Simulation summary

formula & space group & case & theory & room-temperature spectral width of the acceptor emission [eV] \\
\hline
Ag₃SbS₄ & Pmn2₁, no. 31 & Pd-on-Ag substitution (Pd_Ag) & the study of a defect (r²SCAN, along one configuration coordinate) & 0.18 \\